[r²SCAN] MgIn in I4_1/amd, no. 141: quadrupole coupling size (In) = 103 MHz, highest NQR line (In) = 17.2 MHz
[r2SCAN+rVV10] InSb2Te in C2/m, no. 12: quadrupole coupling size (Sb) = 65.7 MHz, highest NQR line (Sb) = 17.5 MHz, field gradient Vzz (Te) = 26.2 ×10²¹ V/m², field gradient's asymmetry (Te) = 0.20
[r²SCAN] Sr2MgAg3Ga4 in P-4m2, no. 115: quadrupole coupling size (Mg) = 2.37 MHz, highest NQR line (Mg) = 0.712 MHz
[r²SCAN] Cu2ZnSiSe2S2 in Fmm2, no. 42: quadrupole coupling size (Zn) = 8.64 MHz, highest NQR line (Zn) = 2.59 MHz, field gradient Vzz (Si) = -0.20 ×10²¹ V/m², field gradient's asymmetry (Si) = 0.38, field gradient Vzz (Se) = 24.0 ×10²¹ V/m², field gradient's asymmetry (Se) = 0.69
[r²SCAN] Ba3PdCu in P2_1/m, no. 11: quadrupole coupling size (Cu) = 23.3 MHz, highest NQR line (Cu) = 13.0 MHz
[r²SCAN] CaPd3Sn2 in P6/mmm, no. 191: quadrupole coupling size (Pd) = 55.4 MHz, highest NQR line (Pd) = 15.4 MHz, field gradient Vzz (Sn) = -16.7 ×10²¹ V/m², field gradient's asymmetry (Sn) = 0.00
[r²SCAN] Y2CS in P6_3/mmc, no. 194: quadrupole coupling size (S) = 2.61 MHz, highest NQR line (S) = 1.31 MHz
[r2SCAN+rVV10] Cs2Cr2USe6 in C2/m, no. 12: quadrupole coupling size (Cr) = 2.48 MHz, highest NQR line (Cr) = 1.25 MHz
[r²SCAN] Na2BaSr2Sn2 in R-3m, no. 166: quadrupole coupling size (Ba) = 15.3 MHz, highest NQR line (Ba) = 7.66 MHz, field gradient Vzz (Sr) = 0.086 ×10²¹ V/m², field gradient's asymmetry (Sr) = 0.00, quadrupole coupling size (Sr) = 0.633 MHz, highest NQR line (Sr) = 0.106 MHz
[r²SCAN] Sc2Zr2CBi2 in I4/mmm, no. 139: quadrupole coupling size (Zr) = 114 MHz, highest NQR line (Zr) = 34.1 MHz, field gradient Vzz (C) = 1.14 ×10²¹ V/m², field gradient's asymmetry (C) = 0.00, field gradient Vzz (Bi) = -9.34 ×10²¹ V/m², field gradient's asymmetry (Bi) = 0.00
[r2SCAN+U] AlCrSbO6 in P4_2nm, no. 102: quadrupole coupling size (Cr) = 35.9 MHz, highest NQR line (Cr) = 18.2 MHz, field gradient Vzz (Sb) = 4.27 ×10²¹ V/m², field gradient's asymmetry (Sb) = 0.41, quadrupole coupling size (Sb) = 56.1 MHz, highest NQR line (Sb) = 16.3 MHz
[r²SCAN] L10 MnGa in P4/mmm, no. 123: quadrupole coupling size (Ga) = 16.5 MHz, highest NQR line (Ga) = 8.26 MHz